Simulation summary

- Na2MgGeO4 [Pc], holes: r2SCAN+SOC (remark: The holes are so heavy that they may hop rather than move in bands, which the calculation assumes) thermoelectric power at 300 K and a carrier density of 1e+18 cm⁻³ 769 μV/K, thermoelectric power at 300 K and a carrier density of 1e+19 cm⁻³ 571 μV/K, thermoelectric power at 300 K and a carrier density of 1e+20 cm⁻³ 374 μV/K, thermoelectric power at 300 K and a carrier density of 1e+21 cm⁻³ 187 μV/K
- SrAu2SnSe4 [I222]: r2SCAN and r2SCAN+rVV10 static εr 15.0
- Ba4Nb2TeO12 [R3m]: r2SCAN (remark: signs depend on the cell's orientation) SHG coefficient d33 3.54 pm/V, SHG coefficient d22 -1.79 pm/V, SHG coefficient d31 1.60 pm/V
- TbPdAs [Pnma], holes: HSE06 largest ratio of power factor to scattering time at 300 K 4.7 ×10¹⁰ W/(m K² s), largest ratio of power factor to scattering time at 600 K 6.2 ×10¹⁰ W/(m K² s), largest ratio of power factor to scattering time at 900 K 8.0 ×10¹⁰ W/(m K² s)